Computed values

formula  symmetry  case  functional  remark  result
β-Si3N4(0001) with 6.0 OH and 6.0 NH per nm²  -  etch step (*N)2(*NH)Si(OH) + HF(g) → (*N)(*NH)SiF(OH) + *NH (HF breaking the Si-N back bond (to *N), with a neighbouring group of the surface as the proton's relay), 1.50 nm² cell  r²SCAN+rVV10  not checked against measurements; the surface is metastable, as it has a lower form  adsorption energy before reaction (negative if bound) -0.59 eV; reaction energy (from the separated reactants to the product) 0.05 eV; reaction energy (from the separated reactants to the product, at the best site found) -0.35 eV
interstitial O2 in low-density a-InGaZnO4 (5.53 g/cm³)  -  at a site beside a void where it rests at charge 0 as a triplet O2 molecule, with O bonded to no metal, and O bonded to no metal  HISS  a learned potential made the glass; not checked against measurements, and a related check on crystals missed; one site in one model  transition level below conduction band (0/-1) 1.07 eV
diamond cubic Si  Fd-3m  interstitial H, charge 0, spin 1/2, about D3d symmetry  hybrid DFT (HSE06)  this charge is never the stable one; probably depends on the cell's size  net spin on all the H atoms 0.07 electrons; net spin on all the Si atoms 0.94 electrons
the reaction SiF4* → SiF3* + F* on Mo(321) precovered with 16.2 Si per nm²  -  1.11 nm² cell  RPBE//rev-vdW-DF2  the reactant is unbound in this method, so this means little  activation barrier from the adsorbed reactant 1.46 eV
a-GaZnO (Ga:Zn = 1:1)  -  O atom (bonded to 2 Ga and 1 Zn; 2.65 Å from the defect) at an O vacancy (charge 0; the missing O was bonded to 1 Ga and 2 Zn; nearest metals Ga at 1.4 Å, Zn at 1.6 Å, Zn at 2.2 Å, Ga at 3.1 Å and Ga at 3.5 Å)  DFT (r2SCAN)  such values missed their lab check; a learned potential made the glass  quadrupole coupling C_Q of ¹⁷O 5.19 MHz; field-gradient asymmetry η 0.18
5-layer stack of MoS2 in AbA BaB CbC BaB AbA stacking  -  sites lettered from the bottom, anions in capitals  r²SCAN+rVV10  not checked against measurements  conduction band minimum relative to the vacuum above (at K) -4.444 eV; share of the conduction band minimum on layer 1 from the bottom 0.00 %; share of the conduction band minimum on layer 2 from the bottom 0.00 %; share of the conduction band minimum on layer 3 from the bottom 100 %; share of the conduction band minimum on layer 4 from the bottom 0.00 %; share of the conduction band minimum on layer 5 from the bottom 0.00 %
molybdenum disilicide  #139  freestanding 0.59 nm thick membrane with (101) surface orientation, made, 6 atomic layers, both faces Si-terminated and cut 0.99 Å above the next Mo layer  DFT (r2SCAN)  not checked against measurements  excess energy over the bulk crystal (0 K) 0.664 eV/atom; excess energy per nominal surface area (0 K) 2.36 J/m²
osmium-rich antiphase boundary in CsCl-type OsAl lying on (1 1 1) with a phase shift of 1/2[1 -1 1]  -  -  PBEsol with spin–orbit coupling + Landauer transport  the same calculation in r2SCAN missed its lab check on pure metals' clean boundaries  specific resistance 3.08 fΩ m²; mean electron reflection probability 79.2 %; Landauer conductance per area 0.2575 ×10¹⁵ S/m²
stack of monoclinic ZrO2(010) between TiN(001) electrodes with 5.5 more O per nm²  -  interface 1  LAK  one small model of the interface; the same calculation in HSE06 failed its lab check  electron barrier from the Fermi level to the oxide's CBM 1.42 eV
gaseous GeH3I⁺  -  doublet, cation of: iodogermane  ωB97X-D3(BJ)  -  Hirshfeld charge on the Ge atom 0.44 e; Hirshfeld charge on each H atom 0.01 e; Hirshfeld charge on the I atom 0.53 e; Hirshfeld spin population on the Ge atom 0.02; Hirshfeld spin population on each H atom 0.00; Hirshfeld spin population on the I atom 0.95
β-Ga2O3 (010) surface without adsorbates  -  surface Ga atom (bonded to 3 O, and to Cl of the adsorbate; 0.1 Å below the adsorbate-free surface's top heavy atom; one of 2 alike) beside the adsorbed product of the step MoO2Cl2 → MoO2Cl* + Cl*, coverage 0.73 per nm²  HSE06 ΔSCF on r²SCAN+rVV10 geometries  its lab check passed, but had no case like this; the surface is metastable, as it has a lower form; its calibration, in a metal, may not carry over; the product may have lower forms  core-level Ga 2p3/2 binding energy (from the vacuum level of the adsorbate-free surface, calibrated to one measured line) 1123.89 eV
a-InZnO (In:Zn = 1:1)  -  O atom (bonded to 2 In and 1 Zn; 2.57 Å from the defect) at an O vacancy (charge +2; the missing O was bonded to 2 In and 1 Zn; nearest metals In at 2.1 Å, Zn at 2.2 Å, In at 2.3 Å, Zn at 2.9 Å and In at 2.9 Å)  DFT (r2SCAN)  such values missed their lab check; a learned potential made the glass  quadrupole coupling C_Q of ¹⁷O 5.71 MHz; field-gradient asymmetry η 0.53
the gas-phase dissociation CH2CHO⁺ (rearranged) → HCO + CH2⁺  -  parent molecule: vinoxy radical  ωB97M-V//ωB97X-D3(BJ)  not checked against measurements  dissociation energy at 0 K 5.51 eV
otherwise clean Si(001)-2×1  -  reaction Br* + H* → HBr(g) (recombinative desorption) at the two atoms of one dimer (Si-Br and Ge-H), 2.36 nm² cell  rev-vdW-DF2//r²SCAN+rVV10  r2SCAN+rVV10 missed its lab check on barriers; a lower path may exist; no saddle was found  activation barrier 2.23 eV
amorphous In-Ga-Zn oxide (In:Ga:Zn = 10:1:1)  -  O atom (neighbours Zn at 1.99 Å (which has 4 O), Zn at 2.07 Å (5 O), In at 2.13 Å (4 O), In at 2.16 Å (4 O); 2.43 Å from the defect) at an O vacancy (charge 0; the missing O was bonded to 4 In; nearest metals In at 2.0 Å, In at 2.0 Å, In at 2.5 Å, In at 3.0 Å and Zn at 3.4 Å)  DFT (r2SCAN)  not checked against measurements; a learned potential made the glass; it may ionize in a larger cell; with the core hole its sign may differ  initial-state O 1s binding-energy shift (relative to its element's mean in the defect-free film) 0.55 eV; initial-state O 1s binding-energy shift (relative to the same atom without the defect) 0.37 eV
gaseous IrCp(C2Me2)  -  name: (2-butyne)(cyclopentadienyl)iridium  ωB97M-V without VV10//ωB97X-D3(BJ)  -  dipole moment 0.05 D
one Ag atom on free-standing graphene with a single C vacancy  -  -  r²SCAN+rVV10  not checked against measurements  barrier to pass through the sheet from where it lands 2.91 eV; barrier to pass through the sheet from its deepest site 2.94 eV
a-SiCN:H with 21 at.% H (modeled as Si46N32C26H28)  -  one triplet O2 molecule, at one cell's bottleneck, in a ring of 9 Si, 4 C and 5 N atoms, centred 1.37 Å from the nearest atom of the undisturbed glass, closest contact O to H 1.74 Å  r²SCAN+rVV10  the glass is a bond-switching model; the search can miss sites where the gas takes an electron or reacts; for the intact gas, which may also react with the glass; another electronic state may be lower  length of the hop over the barrier 5.9 Å; largest net move of an atom of the glass in the hop over the barrier 0.3 Å; barrier of that single hop from its shallower side (at coarser settings) 1.32 eV; barrier of that single hop from its deeper side (at coarser settings) 1.89 eV
HfBr4 on the fully Si–OH terminated 4H-SiC(0001) surface  -  coverage 1.02 per nm², intact  HSE06-D3//r²SCAN+rVV10  not checked against measurements; an idealized termination  adsorption energy (negative if bound) -1.12 eV
one Ne atom on free-standing graphene with a 21.8° tilt boundary of pentagons and heptagons  -  -  transition-state theory on rev-vdW-DF2 on r²SCAN+rVV10 geometries  not checked against measurements; rough, by a factor of ten or more; no tunnelling  log10 of the rate of crossing the barrier through the sheet in s⁻¹ (per opening, from the gas at 1 bar, 25 °C) -207.4; log10 of the rate of crossing the barrier through the sheet in s⁻¹ (per opening, from the gas at 1 bar, 400 °C) -88.8
orthorhombic Hf0.5Zr0.5O2(100)/amorphous SiO2 stack  -  Si atom (bonded to 3 O at 1.65 to 1.75 Å and 1 Hf at 2.68 Å; 1.4 Å from the defect's centre; 0.3 Å into the amorphous SiO2 from the interface) at an O vacancy (charge -2; 0.3 Å into the orthorhombic Hf0.5Zr0.5O2 from the interface) in a stack  hybrid DFT (HSE06)  one small model of the interface; the alloy is an ordered stand-in  intrinsic-atomic-orbital (IAO) charge of Si (ground state) 0.91 e
Al0.75Sc0.25N (wurtzite), Gd content 16.7% of cation sites  -  stress-free, one quasi-random Al28Sc12Gd8N48 cell  DFT (PBEsol)  not checked against measurements  lattice constant a 3.358 Å; lattice constant c 5.075 Å
dissociative (e,2e) reaction of gas-phase RuBr(CO)2 leading to neutral Ru(CO)2 and the Br⁺ ion  -  -  CCSD(T)//ωB97X-D3(BJ)  not checked against measurements  thermochemical threshold energy at 0 K 14.98 eV
P-doped silica glass (PSG, atomic P/Si = 1/8, Si32P4O74 supercell)  -  reaction Si-O + HCl → Si-Cl + H-O of one molecule with one Si-O bond, at one 1.63 Å bond picked for a low transition state, with the attacked Si bonded to 4 O, and the leaving O to 2 Si at an angle of 127° to the bond  rev-vdW-DF2 on r²SCAN+rVV10 geometries  barely checked against measurements; the glass is a bond-switching model; probably about 0.2 eV too low, to judge by coupled cluster on molecules  transition-state energy (relative to the free gas and the empty glass) 0.62 eV; activation barrier (from the molecule's lowest state beside the bond) 0.92 eV